Calculated properties

| crystal | space group | system | method | remark | result |
|---|---|---|---|---|---|
| Y2Ni2Se | R-3m | - | BEEF-vdW | - | density of states N(E) averaged over approximately EF ± 0.2 eV 0.841 states/eV per atom; spin polarisation in the vicinity of the Fermi level -9.01 %; maximum local spin moment 0.095 μB |
| Mn2Al | I4/mmm | - | r²SCAN | - | density of states N(E) averaged over approximately EF ± 0.2 eV 0.915 states/eV per atom; average Fermi velocity 2.252 10⁵ m/s |
| BaSrGe3 | Cmcm | - | HSE | - | density of states N(E) averaged over approximately EF ± 0.2 eV 0.453 states/eV per atom |
| Y5Cu4Ga(110) slab | P4/mmm | 4.9 Å thick film | r²SCAN | doubtful | density of states N(E) averaged over approximately EF ± 0.2 eV 1.073 states/eV per atom |
| SnGe8C | R3m | (11-20) surface, 7.9 Å film | SOGGA | - | density of states N(E) averaged over approximately EF ± 0.2 eV 0.261 states/eV per atom |
| CaPtAs(11-20) slab | P-6m2 | 8.4 Å thick film | SG4 | - | density of states N(E) averaged over approximately EF ± 0.2 eV 0.508 states/eV per atom |
| Zr3Rh2NiGa3(10-10) slab | P-62m | 6.2 Å thick film | GGA-PBEsol | - | density of states N(E) averaged over approximately EF ± 0.2 eV 0.972 states/eV per atom |
| Rh4Al(110) slab | I4/m | 16.9 Å thick film | r²SCAN | - | density of states N(E) averaged over approximately EF ± 0.2 eV 1.054 states/eV per atom |
| Zr2TiSi2 | P4/mbm | - | GGA-PBEsol | - | density of states N(E) averaged over approximately EF ± 0.2 eV 0.994 states/eV per atom; GH 98.83 GPa; isotropic Young's modulus in the Voigt–Reuss–Hill (VRH) scheme 242.2 GPa; C11 273.1 GPa; C12 75.90 GPa; C13 101.9 GPa |
| Sc2Zn(100) slab | I4/mmm | 6.5 Å thick film | r²SCAN | - | density of states N(E) averaged over approximately EF ± 0.2 eV 1.182 states/eV per atom |
| Ti4Ir2Co | R-3m | - | r2SCAN+rVV10 | - | density of states N(E) averaged over approximately EF ± 0.2 eV 0.672 states/eV per atom; spin polarisation in the vicinity of the Fermi level 31.64 %; maximum local spin moment 1.441 μB |
| NiSbTe(001) slab | P213 | 6.3 Å thick film | HSE | - | density of states N(E) averaged over approximately EF ± 0.2 eV 0.627 states/eV per atom |
| Ir2AuZn3(110) slab | P4/mmm | 8.7 Å thick film | HISS | - | density of states N(E) averaged over approximately EF ± 0.2 eV 0.279 states/eV per atom |
| BaCaCu2Si2 | P-3m1 | - | LDA | - | density of states N(E) averaged over approximately EF ± 0.2 eV 0.691 states/eV per atom |
| Y2Cu2Ga | Cmmm | (110) surface, 11.6 Å film | GGA-PBEsol | - | density of states N(E) averaged over approximately EF ± 0.2 eV 0.712 states/eV per atom |
| Sc6Zr2Ag | - | slab model of the (10-10) surface, film thickness ~15 Å, plane indexed on the ordered lattice, Y replacing the outermost Sc atoms | HSE | - | density of states N(E) averaged over approximately EF ± 0.2 eV 1.030 states/eV per atom |
| FeCo4(101) slab | I4/m | 7.6 Å thick film | LDA | - | density of states N(E) averaged over approximately EF ± 0.2 eV 1.565 states/eV per atom; spin polarisation in the vicinity of the Fermi level -74.71 %; maximum local spin moment 2.750 μB |
| Cu3Al4(11-20) slab | R3m | 4.1 Å thick film | LDA | doubtful: the cells may differ in a second way, such as a distortion that only some of them made, so their differences needn't come from the stated change | density of states N(E) averaged over approximately EF ± 0.2 eV 0.389 states/eV per atom |
| V4AuAlC2 | P-6m2 | (11-20) surface, 5.8 Å film | HSE | - | density of states N(E) averaged over approximately EF ± 0.2 eV 0.373 states/eV per atom |
| CaRh2GaSi(100) slab | P4/nmm | 4.1 Å thick film | GGA-PBEsol | - | density of states N(E) averaged over approximately EF ± 0.2 eV 0.642 states/eV per atom |
| Sc2Pd2Ge | C2/c | (110) surface, 9.5 Å film | SG4 | - | density of states N(E) averaged over approximately EF ± 0.2 eV 0.689 states/eV per atom |
| Mg3Ir2Ag | - | slab model of the (110) surface, film thickness ~11 Å, plane indexed on the ordered lattice, Au replacing the outermost Ag atoms | HSE | - | density of states N(E) averaged over approximately EF ± 0.2 eV 0.253 states/eV per atom |
| half-Heusler HfRuSb(110) slab | - | 4.4 Å thick film | HSE | - | density of states N(E) averaged over approximately EF ± 0.2 eV 0.691 states/eV per atom |
| Mn4GaC2As | P-6m2 | - | LDA | - | density of states N(E) averaged over approximately EF ± 0.2 eV 0.643 states/eV per atom; spin polarisation in the vicinity of the Fermi level -19.52 %; maximum local spin moment 1.674 μB |
| CaZnIn(10-10) slab | P-62m | 12.6 Å thick film | vdW-DF2 | - | density of states N(E) averaged over approximately EF ± 0.2 eV 0.607 states/eV per atom |
| FePtNi | - | slab model of the (100) surface, thickness ≈ 8 Å, indices referred to the ordered cell | MS-PBEl | - | density of states N(E) averaged over approximately EF ± 0.2 eV 0.761 states/eV per atom; spin polarisation in the vicinity of the Fermi level -55.27 %; maximum local spin moment 3.195 μB |
| BaBi3(311) slab | Pm-3m | 6.1 Å thick film | GGA-PBEsol | - | density of states N(E) averaged over approximately EF ± 0.2 eV 0.539 states/eV per atom |
| Y2GaTe | Cmcm | - | GGA-PBEsol | - | density of states N(E) averaged over approximately EF ± 0.2 eV 0.661 states/eV per atom; GH 42.42 GPa; isotropic Young's modulus in the Voigt–Reuss–Hill (VRH) scheme 105.8 GPa; ν_VRH 0.247; longitudinal acoustic velocity (polycrystalline average) 4.545 km s⁻¹; aggregate shear-wave velocity VS 2.634 km s⁻¹ |
| CoNi | - | (001) film, about 8 Å thick ({10-11} on the underlying hexagonal axes), with Fe for the outermost Co | GGA-PBEsol | - | density of states N(E) averaged over approximately EF ± 0.2 eV 1.267 states/eV per atom; spin polarisation in the vicinity of the Fermi level -73.95 %; maximum local spin moment 2.747 μB |
| BaPt2Al2(100) slab | P4/nmm | 6.6 Å thick film | GGA-PBEsol | doubtful | density of states N(E) averaged over approximately EF ± 0.2 eV 0.394 states/eV per atom |
| YRhAl4Ge2(11-20) slab | R-3m | 6.1 Å thick film | HSEsol | - | density of states N(E) averaged over approximately EF ± 0.2 eV 0.299 states/eV per atom |
| NbRu3Co2Al4(110) slab | P4mm | 6.4 Å thick film | HSE | doubtful | density of states N(E) averaged over approximately EF ± 0.2 eV 0.366 states/eV per atom |